DFT results

compound	space group	case	theory	result
cubic Nb-Ru compound Nb3Ru	Fm-3m	-	r²SCAN	unscreened plasma energy of the conduction electrons 5.91 eV; position of the lowest plasmon resonance 10.92 eV; −Re(ε)/Im(ε) at a wavelength of 633 nm 0.31; solar absorptance of an opaque sample 30 %; luminous transmittance of a 10 nm thick film 13 %; average imaginary part of the interband relative permittivity (800–2500 nm) 70
CsAu(SeO4)2	C2/m	-	r²SCAN	shear elastic modulus 13.8 GPa; Young modulus 34.6 GPa; Poisson ratio (ν) 0.25; ρ 4.98 g/cm^3; bulk modulus (K) 18.3 GPa; elastic anisotropy (universal index) 3.1
monoclinic VRuP (vanadium ruthenium phosphide)	P21/m	-	r²SCAN	g(EF) 0.43 per eV per atom
orthorhombic Nb-W-Mo compound Nb2WMo2	Cmcm	-	r²SCAN	minimum tungsten–molybdenum bond distance d_min 2.69 Å; minimum niobium–molybdenum bond distance d_min 2.76 Å
monoclinic AgPuO(PO4)	C2/c	-	r²SCAN	calculated electronic band gap 0.9 eV
orthorhombic Sc4SbS2	Cmcm	-	r²SCAN	ε2 at 0.5 eV excluding the intraband (Drude) term 74; ε2 at 0.75 eV excluding the intraband (Drude) term 47; ε2 at 1 eV excluding the intraband (Drude) term 24; ε2 at 1.25 eV excluding the intraband (Drude) term 18; ε2 at 1.5 eV excluding the intraband (Drude) term 16; ε2 at 2 eV excluding the intraband (Drude) term 12
hexagonal Ba3SnN (barium tin nitride)	P63/mmc	Mössbauer hyperfine parameters of 119Sn	r2SCAN+rVV10	tin isomer shift referenced to SnO2 or CaSnO3 2.06 mm/s; quadrupolar splitting for Sn -0.34 mm/s; electric field gradient Vzz at Sn 4.11 ×10²¹ V/m²; quadrupole asymmetry parameter for tin 0.00
orthorhombic LiCm2HO3	Immm	-	r²SCAN	distance to the convex hull 9 meV atom⁻¹; cohesive energy 5.50 eV atom⁻¹; ρ 11.53 g/cm^3; total magnetization 0.00 μB per formula unit; ΔHf (incl. SOC) -2.622 eV atom⁻¹
tetragonal HfAs2 (hafnium arsenide)	I4/mcm	-	r²SCAN	g(EF) 0.14 per eV per atom
monoclinic Ca-Zn-Ga compound Ca3ZnGa3	C2/m	-	r²SCAN	single-crystal elastic constant C11 77.2 GPa; single-crystal elastic constant C12 30.4 GPa; single-crystal elastic constant C13 30.0 GPa; single-crystal elastic constant C22 78.5 GPa; single-crystal elastic constant C23 28.4 GPa; single-crystal elastic constant C33 84.3 GPa
Ba4Zn5Al	I4mm	-	r²SCAN	ΔHf -0.1 eV atom⁻¹
hexagonal NaPt3B (sodium platinum boride)	P6/mmm	-	r²SCAN	single-crystal elastic constant C11 270 GPa; single-crystal elastic constant C12 130 GPa; single-crystal elastic constant C13 92.3 GPa; single-crystal elastic constant C33 405 GPa; single-crystal elastic constant C44 11.0 GPa
orthorhombic Ni-Pt-Cu-Ga compound NiPtCuGa	Pmmm	-	r²SCAN	4s orbital population per Ga atom (occupied states) 1.3; band center ε_4s − EF of occupied Ga states -7.28 eV; 4p orbital population per Ga atom (occupied states) 2.4; band center ε_4p − EF of occupied Ga states -4.63 eV
tetragonal Zr-Co-Cu compound Zr2CoCu	P4/mmm	-	r²SCAN	g(EF) 0.69 per eV per atom
monoclinic MgSn2Br6 (magnesium tin bromide)	C2/m	-	r2SCAN+rVV10 shifted to the HSE06 gap	refractive index n for 589 nm light polarised at 21° to the c axis 2.28; refractive index along the b axis at 589 nm 2.37; refractive index for 589 nm light polarised at an angle of 20° to the a-axis 2.38
tetragonal Ti2MnFePt2Ga2	P-4m2	-	r²SCAN	ε2 at 0.5 eV excluding the intraband (Drude) term 42; ε2 at 0.75 eV excluding the intraband (Drude) term 39; ε2 at 1 eV excluding the intraband (Drude) term 28; ε2 at 1.25 eV excluding the intraband (Drude) term 28; ε2 at 1.5 eV excluding the intraband (Drude) term 23; ε2 at 2 eV excluding the intraband (Drude) term 20